* intermetallic Zr2CrAl3 (P63/mmc, #194): r2SCAN ΔHf -0.47 eV atom⁻¹
* palladium zirconium sulfide (PdZr2S4) (Fd-3m, #227): r2SCAN ΔHf -1.50 eV atom⁻¹